When Si substituting for Ti in a stack of a-HfO2 and a-SiO2 between TiN(001) electrodes, with 1.7 extra O per nm² (in the electrode's outer plane at interface 1 (with the amorphous HfO2), at a site bonded to 5 N + 1 O, 8.6×10¹³ per cm²) is calculated with LAK (remark: one site in one model; not checked against measurements), the formation energy with the Fermi level aligned to that of the electrode, using Si and hcp Ti as reference states is 3.76 eV.
We ran r2SCAN+rVV10 on the reaction O-H* + InCl3 → O-InCl2* + HCl (first ligand exchange) on hydroxylated wurtzite ZnO(0001), with 5.6 bridging OH per nm² (1.08 nm² cell) (remark: the polar slab has an unscreened field) and found that its d(In–O) of the new bond in the product is 1.98 angstrom.
We ran HSE06 (partly with r2SCAN force constants) + T-matrix and Boltzmann transport on Ni on Ga's site in zinc-blende GaAs (F-43m) (neutral, 3 unpaired electrons, 1e20 defects/cm³) (remark: the same calculation in r2SCAN missed its lab check; leaves out scattering by the defect's spin or reorientation; from a small supercell, whose images affect the defect strongly) and found that its average inverse relaxation time for phonon-defect scattering at 0.5 THz is 0.043 ns⁻¹, its average inverse relaxation time for phonon-defect scattering at 1 THz is 1.5 ns⁻¹, its average inverse relaxation time for phonon-defect scattering at 1.5 THz is 24 ns⁻¹, its average inverse relaxation time for phonon-defect scattering at 2 THz is 25 ns⁻¹, its average inverse relaxation time for phonon-defect scattering at 3 THz is 38 ns⁻¹ and its average inverse relaxation time for phonon-defect scattering at 4 THz is 8.8 ns⁻¹.
When an O atom (bonded to 1 In, 1 Ga and 2 Zn at 1.86 to 2.32 Å) in amorphous In-Ga-Zn oxide (In:Ga:Zn = 1:1:2) (defect-free, quenched sample 8) is calculated with HSE06 on r2SCAN geometries (remark: such values missed their lab check; a learned potential made the glass), the NQCC C_Q for ¹⁷O is 3.88 MHz.
We ran r2SCAN+rVV10//rev-vdW-DF2 on the reaction Al(C2H5)2(acac)* → Al(C2H5)(acac)* + C2H5* on Al/Cu-terminated η2-CuAl(001) (axes b < c < a) (acac: acetylacetonate) (remark: the same calculation in rev-vdW-DF2 missed its lab check; the saddle has no imaginary mode on a rigid slab) and found that its activation barrier relative to the adsorbed reactant is 0.42 eV and its E_TS relative to the gas-phase reactant is -2.02 eV.
When an Al atom (in C2H5Al; bonded to 2 C, and to 2 O of the surface) of the adsorbed product of the step O-AlMe2* + O → O-AlMe(CH2)* + OH (earlier: AlMe3 monomer binds at O-H and loses Me as CH4) on hydroxylated alpha-phase Al2O3 (0001) with 15.3 × 10¹⁴ bridging OH groups per cm² (surface coverage 0.73 nm⁻²) is calculated with PBEsol ΔSCF on r2SCAN+rVV10 geometries (remark: its lab check passed, but had no case like this; its calibration, in a metal, may not carry over; the product may have lower forms), the Al 2p3/2 core-level binding energy (CLBE, from the surface's pre-adsorption vacuum level, aligned to one measured peak) is 77.15 eV.
When gaseous Mo(CO)5(NMe3) (name: pentacarbonyl(trimethylamine)molybdenum) is calculated with r2SCAN-D4//ωB97X-D3(BJ) (remark: not checked against measurements), the vertical ionization potential is 7.79 eV, the adiabatic ionization potential is 7.61 eV, the vertical electron affinity EA_v is 0.49 eV, the adiabatic EA with the anion optimized to a complex of weakly interacting fragments is 1.00 eV and the vertical electron detachment energy of the weakly bound anionic fragment complex is 2.13 eV.
We ran r2SCAN+rVV10 on the band of the symmetric C-H stretch of CH3 bonded to Si (one mode per cell) at the reacting site after the step SiH3CH3(g) → SiH2CH3* + H* (at the two atoms of one dimer (bare Ge and bare Ge)) on otherwise H-passivated Si(001)-(2×1) surface (2.4 nm² per periodic cell) (remark: not checked against measurements; the product may have lower forms) and found that its integrated IR absorption intensity per cell, polarised along the surface normal is 0.1 km/mol.
We ran harmonic transition-state theory on optB88-vdW//rev-vdW-DF2 on the reaction SiH2I2* → SiH2I* + I* on Si-terminated CoSi2(111) precovered with 3.4 acac per nm² (1.49 nm² cell, acac: acetylacetonate) (remark: the same calculation in rev-vdW-DF2 missed its lab check on clean surfaces' barriers; the layer has a lower arrangement that the search missed; the surface itself rearranges; counts from the reactant's rearranged layer; the top may be too high, as its layer is in a higher form than the reactant's; the barrier may be too low, as DFT didn't follow the whole path; a lower path may have been missed) and found that its log₁₀ of the reaction probability per gas-surface collision at 300 °C, without blocking by the layer is -4.6.
When Hf-site Sc neighboring Hf-site Ta in ordered Hf0.5Zr0.5O2 (Pc) (polar orthorhombic phase, Hf and Zr in alternate (001) planes, charge -1, spin 1/2, about C1 symmetry, nucleus: Ta with 7 O at 2.04 to 2.28 Å, part of the defect and with the most spin) is calculated with DFT-HSE06 (remark: transition-metal guests' couplings missed their lab check; the orbital term is left out, and may be large; the isotropic part lacks core polarization; in a test radical the isotropic part was over 25% off the all-electron value), the A_dip(¹⁸¹Ta) (A∥ = A_iso + 2A_dip) is -75.7 MHz.
When a freestanding Hf0.5Zr0.5O2 membrane with (-111) faces and 6 cation layers, derived from the monoclinic P21/c polymorph (Hf and Zr in alternate planes, with 2 H2O taken up on each face, doped with 1 Sr for Hf and 1 O vacancy per 44 Å² cell, dopants in the outermost cation layer at the face with the higher vacuum level before doping) is calculated with PBEsol on r2SCAN+rVV10 geometries (remark: the same calculation in r2SCAN+rVV10 missed its lab check), the strontium segregation energy relative to the mid-slab position, negative values favorable is -1.963 eV per Sr.
We ran r2SCAN+rVV10 on the band of the O-H stretch of OH bonded to two Hf (2 modes per cell) at the reacting site before the step O-H* + MoO2Cl2 → O-MoO2Cl* + HCl on amorphous HfO2 surface model (OH coverage = 6.7 nm⁻²) (1.2 nm² per periodic cell) (remark: one small patch, and a learned potential made the glass) and found that its bond length averaged over the stretching bonds is 0.961 angstrom and its Cartesian spring constant between the bonded atoms along the internuclear axis is 49.6 eV/Å².
When Sn(i) migration in magnesium oxide (Fm-3m) (path: the lowest for long-range travel, charge +2) is calculated with DFT-r2SCAN (remark: not checked against measurements), the migration barrier is 1.75 eV, the pressure derivative of the migration barrier, dE_m/dP is 5.0 Å^3, the dE_m/dε for in-plane biaxial strain, (001) plane (ε > 0 in tension, min. over orientations) is -270 meV/%, the strain derivative of the migration barrier for biaxial strain in the (001) plane (tensile positive), maximum over orientations is 27 meV/%, the minimum strain derivative of the migration barrier over orientations, uniaxial stress along [110] (tensile strain positive) is -195 meV/% and the (∂E_m/∂ε)_max over orientations, uniaxial stress along [110], tension positive is 13 meV/%.
We ran HISS on the V_O + 2H defect close to the orthorhombic HfO2(100)/amorphous SiO2 interface (0.7 Å beyond interface 1, inside orthorhombic HfO2) (remark: one site in one model; a lower state of another sort isn't counted; not checked against measurements) and found that its reaction energy of passivation, atoms exchanged with H2 molecules (negative if exothermic), E_F at gap center of orthorhombic HfO2 is -0.87 eV.
When diffusion of the interstitial O in bulk C54 TiSi2 is calculated with DFT-PBEsol (remark: the same calculation in r2SCAN missed its lab check), the migration energy is 0.36 eV.
When oxygen interstitial near the heterointerface of an amorphous HfO2 film on amorphous Al2O3 (site in a-Al2O3 at 1.5 Å from interface no. 1, bound to 2 O in the +2 state and to 2 Al plus 1 Hf in the -2 state) is calculated with HISS (remark: one site in one model; the glass itself may hold the carrier; the same calculation in HSE06 missed its lab check), the (+2/0) charge transition level above the VBM of amorphous HfO2 is 0.51 eV.
We ran HSE06 on r2SCAN geometries on a Ga atom (bonded to 4 O at 1.82 to 1.92 Å) (the highest in coupling of 3 such) in amorphous ternary oxide containing gallium and zinc in a mole ratio of 5 to 1 (undefected host, quenched structure no. 6) (remark: such values missed their lab check; a learned potential made the glass) and found that its ⁷¹Ga quadrupole coupling constant (C_Q) is 15.4 MHz.
We ran rev-vdW-DF2 on an ordered monolayer of the carboxylic acid C12H22O2 (R-COOH → RCOO* + ½ H2, R = undec-10-enyl) on pristine Ag(111) (packing density 3.97 molecules/nm², 2 per supercell) and found that its total number of gauche linkages in the tails is 0 per cell, its average number of bonds formed with the substrate is 2.5 per molecule and its mean bonding distance between oxygen in the molecule and silver in the surface is 2.33 angstrom.
When the band of the C-H stretch of CH3 bonded to N (the 4th highest in wavenumber of 7 such; 5 modes per cell) at the reacting site after the step Ta(NMe2)5 → Ta(NMe2)4* + NMe2* on bare Ru(0001) surface (1.0 nm² per periodic cell) is calculated with rev-vdW-DF2 (remark: the product may have lower forms), the bond length averaged over the stretching bonds is 1.110 angstrom.
We ran HSE06 (partly with r2SCAN force constants) + T-matrix and Boltzmann transport on In-site Ba in bixbyite indium(III) oxide (In(S6) site, q = -1, without phonon-carrier scattering, n_def = 1e20 cm⁻³, T = 300 K, RTA) (remark: the same calculation in r2SCAN missed its lab check on dopants that give free carriers; the defect's scattering is probably a little low; rough, as an atom is too loosely held to be harmonic) and found that its phonon frequency at 50% cumulative lattice thermal conductivity is 1.5 THz and its phonon MFP at 50% thermal conductivity accumulation is 93 nm.
When the aqueous cleavage of the Si-O bond of SiF3-OSiF3 (a cluster model of SiO2) by water (helped by H3PO4) (3 further explicit waters, etchant at 1 mol/L, associative path) is calculated with ωB97M-V/C-PCM//B3LYP-D4 (remark: this method missed its lab check), the overall free-energy barrier ΔG‡ (25 °C, largest climb from the reactants or any earlier minimum) is 40.7 kJ/mol and the log10 of the pseudo-first-order Eyring rate constant per bond in s⁻¹ at 25 °C and 1 mol/L etchant is 5.7.
We ran DFT-HSE06 on an As atom (bonded to 1 H at 1.52 Å, 1 Ga at 2.45 Å and 2 In at 2.60 to 2.61 Å; bonded to the added H; 9.4 Å into the In0.5Ga0.5As from the other interface) at As on Ga's site with added H (charge +1; 8.8 Å into the In0.5Ga0.5As from the interface) in a stack of Al2O3/In0.5Ga0.5As(001) stack (As-terminated substrate) (remark: one small model of the interface; the alloy is an ordered stand-in) and found that its ground-state IAO charge of As is -0.13 e.
When S-decorated O vacancy near the interface of amorphous La2O3 on amorphous SiO2 (at a depth of 0.5 Å in amorphous La2O3 from interface 1) is calculated with DFT-r2SCAN (remark: one site in one model; a nearby site is lower; a lower state of another sort isn't counted; a lower structure may be missing; includes a wider rearrangement of the stack; not checked against measurements), the energy gain on capture of a free S atom (positive if bound) without change of the charge state +2 is 5.24 eV and the energy required to remove the S atom to a free atom, with the Fermi level at the VBM of amorphous La2O3 is 5.24 eV.
When a (110)-stacked superlattice of perovskite-structured SrTiO3 and SrHfO3 (layer thicknesses of 1 and 3 cation planes, no external stress, P21 phase, pseudocubic a ≤ b) is calculated with r2SCAN+rVV10 (remark: this method missed its lab check; the cell is polar, so this may be a frozen ferroelectric's response; omits the quantum motion that keeps real SrTiO3 non-polar), the soft-mode frequency (E ∥ a) is 199 1/cm, the soft phonon frequency for polarization along b is 207 1/cm, the soft-mode frequency (E ∥ c) is 135 1/cm, the Δε_soft/ε_ion along a is 0.13, the soft-mode fraction of the ionic dielectric tensor component ε_ion,bb is 0.29 and the fractional soft-mode contribution to ε_ion along c is 0.14.